Ta_Ir at the Σ5 (310)[001] STGB of CsCl-type IrAl, substituting on the most compressed Ir site, one solute atom per 0.85 nm² by r2SCAN (remark: not checked against measurements) -> segregation energy relative to a substitutional site in bulk IrAl (negative = favorable segregation) -0.08 eV
S_Al substitutional defect at the coincidence interface between IrAl(110) and O-terminated SiO2(0001) (α-quartz), substituting for Al 0.4 Å from the interface plane, one solute atom per 1.27 nm², matched at 10:6 surface cells, rotated by 0°, SiO2 strained by 1.4% and -0.6% by r2SCAN (remark: not checked against measurements; an idealized interface, with no sites tried inside the SiO2; the partner has distorted; the host has moments that may be an artifact; the solute relaxes over 1 Å off that site) -> segregation energy relative to a substitutional site in bulk IrAl (negative = favorable segregation) -2.78 eV